- La2MgNbO6(11-20) surface (R-3), t_film = 8.6 Å: GGA-PBEsol surface energy 1.02 J/m2
- Al2SiTe (I-42d), (110) surface, 6.3 Å film: optB88-vdW (remark: doubtful: it includes the strain energy of another functional's geometry) surface energy 0.84 J/m2
- HfIn4Pd5(101) surface (P4/mmm), t_film = 9.7 Å: HSE (remark: doubtful: it includes the strain energy of another functional's geometry) surface energy 1.42 J/m2
- FeNi6Pt2(001) surface (C2/m), t_film = 14.4 Å: GGA-PBEsol surface energy 2.60 J/m2
- AsCrPd(10-10) surface (P-62m), t_film = 5.6 Å: PET-OMat-S (machine-learned potential) surface energy 0.92 J/m2
- ZrAg5 (P4/mmm), (110) surface, 8.3 Å film: PET-MAD-S 1.6 (machine-learned potential) surface energy 1.22 J/m2
- Al2AsB3P4(11-20) surface (R3m), t_film = 5.2 Å: r2SCAN+D4 surface energy 1.16 J/m2
- Pt6SiY2(0001) surface (R-3m), t_film = 11.5 Å: HSE (remark: doubtful: it includes the strain energy of another functional's geometry) surface energy 0.97 J/m2
- La9Ga4 (I4/m), (101) surface, 9.3 Å film: r²SCAN surface energy 0.83 J/m2
- Ge2HfNi(100) surface (P4/nmm), t_film = 5.7 Å: HSE (remark: doubtful: it includes the strain energy of another functional's geometry) surface energy 1.83 J/m2
- Hf4PSi(101) surface (P4/mcc), t_film = 10.1 Å: PET-OMAD-S (machine-learned potential) surface energy 2.06 J/m2
- ScAsSe (Pnma), (001) surface, 4.5 Å film: HSE surface energy 0.34 J/m2
- Ca2Pd3Sb2(100) surface (C2/m), t_film = 14.9 Å: GGA-PBEsol surface energy 0.81 J/m2
- AuGaZr(001) surface (Pnma), t_film = 11.8 Å: r2SCAN+D3(BJ)-ATM surface energy 2.19 J/m2
- BaGa2InZn(100) surface (Imm2), t_film = 11.3 Å: DFT-LDA (remark: doubtful: it includes the strain energy of another functional's geometry) surface energy 0.89 J/m2
- LuVO3 (Pnma), (001) surface, 7.7 Å film: r²SCAN surface energy 1.75 J/m2
- Cd2HgMgTe4(11-20) surface (P3m1), t_film = 11.5 Å: MACE-MPA-0+D3(BJ) (machine-learned potential) surface energy 0.32 J/m2
- MoPd3(11-20) surface (R-3m), t_film = 8.2 Å: HSE (remark: doubtful: it includes the strain energy of another functional's geometry) surface energy 1.82 J/m2
- KSnBr3 (potassium tin tribromide) (Cmcm), (100)-oriented surface, t_film = 6.4 Å: DFT-LDA (remark: doubtful: it includes the strain energy of another functional's geometry) surface energy 0.31 J/m2
- La2YNi2B2N3 (I4/mmm), (100) surface, 5.5 Å film: MACE-MPA-0 (machine-learned potential) surface energy 1.51 J/m2
- Al4Pt2RhRu(110) surface (P4mm), t_film = 10.9 Å: r²SCAN surface energy 1.61 J/m2
- Mo4Ta5V(101) surface (P4/mmm), t_film = 9.4 Å: BEEF-vdW (remark: doubtful: it includes the strain energy of another functional's geometry) surface energy 3.25 J/m2
- CoHf5Ru4(101) surface (P4/mmm), t_film = 9.4 Å: r2SCAN+rVV10 surface energy 3.10 J/m2
- Ag2Al8Cu3(110) surface (Cmmm), t_film = 13.7 Å: HSEsol (remark: doubtful: it includes the strain energy of another functional's geometry) surface energy 1.19 J/m2
- Y5CuTe4 (I4/m), (110) surface, 20.1 Å film: vdW-DF3-opt1 (remark: doubtful: it includes the strain energy of another functional's geometry) surface energy 0.73 J/m2
- CuGa2LaMg(100) surface (I-4m2), t_film = 6.4 Å: SG4 (remark: doubtful: it includes the strain energy of another functional's geometry) surface energy 1.29 J/m2
- IrPt (I41/amd), (001) surface, 7.8 Å film: PET-MAD-S 1.6 (machine-learned potential) surface energy 2.46 J/m2
- CuTi3Zn2(110) surface (P4/mmm), t_film = 7.8 Å: HSE (remark: doubtful: it includes the strain energy of another functional's geometry) surface energy 1.87 J/m2
- InSeTl(100) surface (C2/m), t_film = 21.6 Å: HSE (remark: doubtful: it includes the strain energy of another functional's geometry) surface energy 0.15 J/m2
- AgGaMg2S4(100) surface (I-42m), t_film = 5.7 Å: r²SCAN surface energy 0.89 J/m2
- Ti5In (Cmmm), (100) surface, 8.2 Å film: HSE (remark: doubtful: it includes the strain energy of another functional's geometry) surface energy 1.83 J/m2
- Co6Ge6Ta(10-11) surface (P6/mmm), t_film = 11.2 Å: HSE (remark: doubtful: it includes the strain energy of another functional's geometry) surface energy 1.88 J/m2